DFT results

| formula | case | functional | remark | shortest K–O separation, defect charge +4 [Å] | K off-site displacement, q = +4 [Å] | shortest K–O separation, defect charge +3 [Å] | K off-site displacement, q = +3 [Å] |
|---|---|---|---|---|---|---|---|
| corundum-type gallium oxide | K_Ga center | DD-RSH-CAM | this charge state isn't settled | 2.28 | 1.17 | 2.34 | 1.00 |